Computed values

At the HSE06 with spin–orbit coupling level, valence-band holes in beryllium fluoride [P6₂22] (remark: The holes are so heavy that they may hop rather than move in bands, which the calculation assumes) shows a S (300 K, doping 1e+18 cm⁻³) of 849 μV K⁻¹, a S (300 K, doping 1e+19 cm⁻³) of 651 μV K⁻¹, a S (300 K, doping 1e+20 cm⁻³) of 453 μV K⁻¹ and a S (300 K, doping 1e+21 cm⁻³) of 256 μV K⁻¹. According to r2SCAN with spin–orbit coupling, valence-band holes in tetragonal lithium metaborate has a S (300 K, doping 1e+18 cm⁻³) of 692 μV K⁻¹, a S (300 K, doping 1e+19 cm⁻³) of 495 μV K⁻¹, a S (300 K, doping 1e+20 cm⁻³) of 300 μV K⁻¹ and a S (300 K, doping 1e+21 cm⁻³) of 133 μV K⁻¹. According to HSE06 with spin–orbit coupling, valence-band holes in ordered CuAlTe₁.₅S₀.₅ [C2] has a S (300 K, doping 1e+18 cm⁻³) of 411 μV K⁻¹, a S (300 K, doping 1e+19 cm⁻³) of 226 μV K⁻¹, a S (300 K, doping 1e+20 cm⁻³) of 110 μV K⁻¹ and a S (300 K, doping 1e+21 cm⁻³) of 54 μV K⁻¹. At the HSE06 with spin–orbit coupling level, conduction electrons in ordered Ba₀.₂₅Sr₀.₇₅TiO₃ [P4/mmm] shows a S (300 K, doping 1e+18 cm⁻³) of -588 μV K⁻¹, a S (300 K, doping 1e+19 cm⁻³) of -391 μV K⁻¹, a S (300 K, doping 1e+20 cm⁻³) of -205 μV K⁻¹ and a S (300 K, doping 1e+21 cm⁻³) of -75 μV K⁻¹. According to HSE06 with spin–orbit coupling, conduction electrons in hexagonal diamond silicon has a S (300 K, doping 1e+18 cm⁻³) of -499 μV K⁻¹, a S (300 K, doping 1e+19 cm⁻³) of -303 μV K⁻¹, a S (300 K, doping 1e+20 cm⁻³) of -129 μV K⁻¹ and a S (300 K, doping 1e+21 cm⁻³) of -54 μV K⁻¹. According to r2SCAN with spin–orbit coupling, valence-band holes in Ba1 La2 Mg1 O5 [Immm] has a S (300 K, doping 1e+18 cm⁻³) of 717 μV K⁻¹, a S (300 K, doping 1e+19 cm⁻³) of 519 μV K⁻¹, a S (300 K, doping 1e+20 cm⁻³) of 323 μV K⁻¹ and a S (300 K, doping 1e+21 cm⁻³) of 145 μV K⁻¹. At the r2SCAN with spin–orbit coupling level, valence-band holes in ordered SrZr₀.₂₅Ti₀.₇₅O₃ [Pmmm] shows a S (300 K, doping 1e+18 cm⁻³) of 706 μV K⁻¹, a S (300 K, doping 1e+19 cm⁻³) of 509 μV K⁻¹, a S (300 K, doping 1e+20 cm⁻³) of 315 μV K⁻¹ and a S (300 K, doping 1e+21 cm⁻³) of 144 μV K⁻¹. At the HSE06 with spin–orbit coupling level, valence-band holes in ordered Mg₀.₅Zn₀.₅O [P3m1] shows a S (300 K, doping 1e+18 cm⁻³) of 708 μV K⁻¹, a S (300 K, doping 1e+19 cm⁻³) of 510 μV K⁻¹, a S (300 K, doping 1e+20 cm⁻³) of 316 μV K⁻¹ and a S (300 K, doping 1e+21 cm⁻³) of 145 μV K⁻¹. At the r2SCAN with spin–orbit coupling level, conduction electrons in cobalt diarsenide [Pnnm] (remark: The undoped crystal's own electrons and holes change the coefficient by 10 μV/K or more up to 10²¹ per cm³ at 300 K, up to 10²¹ at 600 K and up to 10²¹ at 900 K, and the second set's often at heavier doping and lower temperature too. Those values hang on the overlap, and on giving electrons and holes the same relaxation time. r2SCAN can close a real gap. HSE06 gives these bands no gap) shows a S (300 K, doping 1e+18 cm⁻³) of -8 μV K⁻¹, a S (300 K, doping 1e+19 cm⁻³) of -8 μV K⁻¹, a S (300 K, doping 1e+20 cm⁻³) of -8 μV K⁻¹ and a S (300 K, doping 1e+21 cm⁻³) of -7 μV K⁻¹. At the HSE06 with spin–orbit coupling level, valence-band holes in thallium dihydrogen phosphite [Pna2₁] shows a S (300 K, doping 1e+18 cm⁻³) of 655 μV K⁻¹, a S (300 K, doping 1e+19 cm⁻³) of 457 μV K⁻¹, a S (300 K, doping 1e+20 cm⁻³) of 259 μV K⁻¹ and a S (300 K, doping 1e+21 cm⁻³) of 80 μV K⁻¹. According to HSE06 with spin–orbit coupling, valence-band holes in silver hexafluorotitanate [P3̄1m] (remark: The holes are so heavy that they may hop rather than move in bands, which the calculation assumes) has a S (300 K, doping 1e+18 cm⁻³) of 859 μV K⁻¹, a S (300 K, doping 1e+19 cm⁻³) of 660 μV K⁻¹, a S (300 K, doping 1e+20 cm⁻³) of 462 μV K⁻¹ and a S (300 K, doping 1e+21 cm⁻³) of 263 μV K⁻¹. According to r2SCAN with spin–orbit coupling, conduction electrons in Mg1 O5 Si1 Ti1 [Cc] has a S (300 K, doping 1e+18 cm⁻³) of -682 μV K⁻¹, a S (300 K, doping 1e+19 cm⁻³) of -485 μV K⁻¹, a S (300 K, doping 1e+20 cm⁻³) of -292 μV K⁻¹ and a S (300 K, doping 1e+21 cm⁻³) of -131 μV K⁻¹. At the HSE06 with spin–orbit coupling level, valence-band holes in Bi4 I2 Ru1 [I4/m] shows a S (300 K, doping 1e+18 cm⁻³) of 695 μV K⁻¹, a S (300 K, doping 1e+19 cm⁻³) of 496 μV K⁻¹, a S (300 K, doping 1e+20 cm⁻³) of 298 μV K⁻¹ and a S (300 K, doping 1e+21 cm⁻³) of 93 μV K⁻¹. At the HSE06 with spin–orbit coupling level, valence-band holes in 15R-zinc sulphide shows a S (300 K, doping 1e+18 cm⁻³) of 541 μV K⁻¹, a S (300 K, doping 1e+20 cm⁻³) of 169 μV K⁻¹ and a S (300 K, doping 1e+21 cm⁻³) of 59 μV K⁻¹. According to HSE06 with spin–orbit coupling, conduction electrons in C₂H₁₀Ce₂F₁₀N₂ [C2/c] (remark: The electrons are so heavy that they may hop rather than move in bands, which the calculation assumes) has a S (300 K, doping 1e+18 cm⁻³) of -827 μV K⁻¹, a S (300 K, doping 1e+19 cm⁻³) of -628 μV K⁻¹, a S (300 K, doping 1e+20 cm⁻³) of -430 μV K⁻¹ and a S (300 K, doping 1e+21 cm⁻³) of -230 μV K⁻¹. At the r2SCAN with spin–orbit coupling level, valence-band holes in O16 Sn7 Ti1 [Immm] shows a S (300 K, doping 1e+18 cm⁻³) of 550 μV K⁻¹, a S (300 K, doping 1e+19 cm⁻³) of 353 μV K⁻¹, a S (300 K, doping 1e+20 cm⁻³) of 170 μV K⁻¹ and a S (300 K, doping 1e+21 cm⁻³) of 51 μV K⁻¹.